Compound	System	Theory	Remark	Result
adsorbed TaI5 on the aluminum-terminated (110) surface of Al3Ta already bearing 3.6 CH3CH(CH2)CH3 per square nanometer	A = 1.4 nm²	rev-vdW-DF2	the layer rearranges into a higher form than its reference, and a lower one may exist	net Bader charge of the adsorbate -0.12 e; adsorbate-induced work function change 0.25 eV; highest harmonic vibrational frequency of the adsorbate 210 cm-1
SiMe3(NMe2) adsorbed on GaN(10-10), with one OH on each top Ga and one H on each top N	associative (non-dissociative) adsorption at 1.01 nm⁻²	r²SCAN+rVV10	-	net Bader charge of the adsorbate 0.05 e; VL shift upon adsorption -0.46 eV
F* on Rh(111) with 11.9 pre-adsorbed F* per nm²	A = 1.01 nm²	rev-vdW-DF2	-	net Bader charge of the adsorbate -0.47 e; adsorbate-induced work function change 0.01 eV; highest harmonic vibrational frequency of the adsorbate 536 cm-1
HBr on unpassivated Si(111) (2×2) with adatoms and rest atoms	associative (non-dissociative) adsorption at 0.65 nm⁻²	r²SCAN+rVV10	at best metastable, as a reacted form is lower in r2SCAN+rVV10	net Bader charge of the adsorbate -0.38 e; VL shift upon adsorption 0.76 eV
AlH(CH3)2 adsorbed on the Cp-precovered, Al/Sc-terminated Al3Sc(111) surface (3.0 Cp/nm²)	A = 2.03 nm²	rev-vdW-DF2	the surface itself rearranges; may include a further rebuilding of the surface	net Bader charge of the adsorbate -0.35 e; adsorbate-induced work function change 0.20 eV; highest harmonic vibrational frequency of the adsorbate 3053 cm-1
SiH3(NMe2) adsorbed on bare amorphous HfO2	associative (non-dissociative) adsorption at 0.84 nm⁻²	r²SCAN+rVV10	one small patch, and a learned potential made the glass	net Bader charge of the adsorbate 0.26 e; VL shift upon adsorption -0.39 eV
CH3* on Al3Ti(110) (Al-terminated) with 17.9 Ti per nm² pre-adsorbed	A = 1.4 nm²	rev-vdW-DF2	the program warned about an electronic state	net Bader charge of the adsorbate -0.70 e; adsorbate-induced work function change -0.15 eV; highest harmonic vibrational frequency of the adsorbate 2867 cm-1
Si2H6 adsorbate on Co/Si-terminated CoSi(100) with a preadsorbed Me-amd density of 3.2 nm⁻²	1.56 nm² cell, Me-amd: N,N'-dimethylacetamidinate	rev-vdW-DF2	it may split as it lands; the layer has a lower arrangement that the search missed	net Bader charge of the adsorbate -0.23 e; adsorbate-induced work function change 0.22 eV; highest harmonic vibrational frequency of the adsorbate 2198 cm-1
Sc(Me-amd)Cp adsorbed on Sc/Si-terminated ScSi(010) (axes c < a < b)	Me-amd: N,N'-dimethylacetamidinate	rev-vdW-DF2	-	net Bader charge of the adsorbate -0.50 e; adsorption-induced work function shift Δφ for a surface area of 1.6 nm² per adsorbate -0.33 eV; highest harmonic vibrational frequency of the adsorbate 3133 cm-1
CH2C(CH)O/RuAl(110) with mixed Al/Ru termination	-	rev-vdW-DF2	-	net Bader charge of the adsorbate -1.27 e; adsorption-induced work function shift Δφ for a surface area of 1.01 nm² per adsorbate -0.11 eV; highest harmonic vibrational frequency of the adsorbate 3120 cm-1
Si(OEt)4 adsorbed on fluorinated rutile SnO2(110), with 4.7 terminal F and 4.7 bridging F per nm²	associative (non-dissociative) adsorption at 0.78 nm⁻²	r²SCAN+rVV10	the gap nearly closes, so it's sensitive to the cell and method	net Bader charge of the adsorbate 0.20 e; VL shift upon adsorption -1.31 eV
N2 adsorbed on the Ru(0001) surface precovered with 9.8 × 10^14 O atoms/cm²	A = 1.02 nm²	rev-vdW-DF2	-	net Bader charge of the adsorbate -0.11 e; adsorbate-induced work function change -0.10 eV; highest harmonic vibrational frequency of the adsorbate 2196 cm-1
cyclo[CCCHCHCH] adsorbed on Al-terminated D023-ZrAl3(110)	-	rev-vdW-DF2	-	net Bader charge of the adsorbate -2.32 e; adsorption-induced work function shift Δφ for a surface area of 1.47 nm² per adsorbate -0.15 eV; highest harmonic vibrational frequency of the adsorbate 3114 cm-1
SiH3SiH2SiH2 adsorbed on Si-terminated CoSi2(111) precovered with 2.7 Me-amd per nm²	1.49 nm² cell, Me-amd: N,N'-dimethylacetamidinate	rev-vdW-DF2	the layer has a lower arrangement that the search missed	net Bader charge of the adsorbate -0.22 e; adsorbate-induced work function change 0.63 eV; highest harmonic vibrational frequency of the adsorbate 2131 cm-1
Mo(C6H6)2 on Mo(110) with 9.1 preadsorbed CO per nm²	A = 1.75 nm²	rev-vdW-DF2	the program warned about an electronic state	net Bader charge of the adsorbate 0.15 e; adsorbate-induced work function change -1.47 eV; highest harmonic vibrational frequency of the adsorbate 3128 cm-1
IrCl3 adsorbed on Ir(111) precovered with 4.8 C2H5 per nm²	1.03 nm² cell	rev-vdW-DF2	-	net Bader charge of the adsorbate -0.62 e; adsorbate-induced work function change 0.54 eV; highest harmonic vibrational frequency of the adsorbate 344 cm-1
SiI2 adsorbed on the Ru/Si-terminated (110) facet of RuSi with CsCl-type structure at an F precoverage of 14.4 per nm²	A = 0.97 nm²	rev-vdW-DF2	the surface itself rearranges; the layer rearranges into a lower form than its reference; an adsorbed state may be short-lived; the layer has a lower arrangement that the search missed; the search may have missed a lower arrangement of the layer; may include a further rebuilding of the surface; the layer is metastable	net Bader charge of the adsorbate 0.57 e; adsorbate-induced work function change -0.83 eV; highest harmonic vibrational frequency of the adsorbate 422 cm-1
Zn(C2H5)_ads on platinum (111)	-	rev-vdW-DF2	-	net Bader charge of the adsorbate 0.45 e; adsorption-induced work function shift Δφ for a surface area of 1.29 nm² per adsorbate -0.41 eV; highest harmonic vibrational frequency of the adsorbate 3016 cm-1
SiH2I adsorbed on Si-terminated IrSi(011) (b < a < c) precovered with 8.3 I nm⁻²	A = 1.57 nm²	rev-vdW-DF2	the layer rearranges into a higher form than its reference, and a lower one may exist; an adsorbed state may be short-lived	net Bader charge of the adsorbate 0.49 e; adsorbate-induced work function change -0.16 eV; highest harmonic vibrational frequency of the adsorbate 2226 cm-1
NH2/Ag(111), clean surface	associative (non-dissociative) adsorption at 0.87 nm⁻²	r²SCAN+rVV10	-	net Bader charge of the adsorbate -0.43 e; work function shift upon adsorption -0.19 eV; adsorbate spin magnetic moment from Hirshfeld partitioning (absolute value) 0.00 Bohr magnetons
adsorbed SiH2Cl2 on the silicon-terminated (10-12) surface of TaSi2 already bearing 7.9 CH3 per square nanometer	A = 1.53 nm²	rev-vdW-DF2	the surface itself rearranges; an adsorbed state may be short-lived; it may split as it lands; the layer has a lower arrangement that the search missed	net Bader charge of the adsorbate -0.01 e; adsorbate-induced work function change -0.25 eV; highest harmonic vibrational frequency of the adsorbate 2226 cm-1
Mo(C6H6) adsorbed on Mo/Si-terminated tetragonal MoSi2(110)	-	rev-vdW-DF2	-	net Bader charge of the adsorbate 0.19 e; adsorption-induced work function shift Δφ for a surface area of 1.25 nm² per adsorbate -0.57 eV; highest harmonic vibrational frequency of the adsorbate 3119 cm-1
Hf(NMe2)4 adsorbed on bare rutile GeO2(110)	associative (non-dissociative) adsorption at 0.93 nm⁻²	r²SCAN+rVV10	at best metastable, as a reacted form is lower in r2SCAN+rVV10	net Bader charge of the adsorbate 0.64 e; VL shift upon adsorption -1.40 eV
NiCl2 adsorbed on the Si-terminated NiSi2(111) surface precovered with 15.6 Si atoms/nm²	A = 1.15 nm²	rev-vdW-DF2	an adsorbed state may be short-lived; it may split as it lands	net Bader charge of the adsorbate -1.45 e; adsorbate-induced work function change 0.09 eV; highest harmonic vibrational frequency of the adsorbate 267 cm-1